Calculated properties

Cleavage along a (111) plane decorated with N interstitials in cubic Rh (Fm$\bar{3}$m) (4.0 N atoms/nm² (1 per 4 primitive surface cells), charge-neutral supercell, cleaved between atomic layers 2.19 Å apart) was studied in PBEsol on rescaled r2SCAN geometries (remark: not checked against measurements; may be of another magnetic state), where its change in relaxed work of separation per N atom (bulk-to-surface segregation energy, negative if embrittling) equals -2.17 eV, its relative shift of the relaxed separation work from the pure-crystal value equals -28.6 % and its Griffith work of fracture after relaxation (both fracture surfaces together) equals 3.50 J/m2.
Cleavage along a (111) plane doped with N at Si sites in cubic Si (Fd$\bar{3}$m) (1.95 N atoms/nm² (1 per 4 primitive surface cells), charge-neutral supercell, cleaved between atomic layers 2.36 Å apart) was studied in r²SCAN (remark: not checked against measurements; may depend on the slab's thickness; less certain, as the guest may lift the face's reconstruction), where its change in relaxed work of separation per N atom (bulk-to-surface segregation energy, negative if embrittling) equals -1.41 eV, its relative shift of the relaxed separation work from the pure-crystal value equals -14.6 % and its Griffith work of fracture after relaxation (both fracture surfaces together) equals 2.59 J/m2.
Cleavage along a (10$\bar{1}$0) plane decorated with N interstitials in hexagonal AlN (P6$_{3}$mc) (structure: wurtzite, N sheet density: 1.62 nm⁻² (1 per 4 primitive 2D cells), cell charge: 0, atomic plane spacing at the cut: 1.79 Å, outermost atoms: Al and N on each face) was studied in HSE06 on r2SCAN geometries (remark: not checked against measurements; may depend on the slab's thickness), where its change in relaxed work of separation per N atom (bulk-to-surface segregation energy, negative if embrittling) equals -2.32 eV, its relative shift of the relaxed separation work from the pure-crystal value equals -12.9 % and its Griffith work of fracture after relaxation (both fracture surfaces together) equals 4.07 J/m2.